Calculated properties

trigonal Au10Ga2Al33N35 (P3m1) by r2SCAN, for the best-conducting or the mean polarisation -> lowest plasmon energy for the most conductive or the average polarisation 1.60 eV
tetragonal CsHgSb (I4/mmm) by r2SCAN with spin-orbit coupling -> proportion of Rashba-type spin texture at the CB edge calculated with r²SCAN 0.00 %, valley splitting energy at the top of the valence band with the r2SCAN meta-GGA 0.000 meV
orthorhombic La2Ac4O6Te3 (Fmmm) by r2SCAN+rVV10 -> atomic volume 23.6 Å³ per atom
trigonal CeHfGeO6 (P312) by r2SCAN -> formation energy from the elements -2.98 eV per atom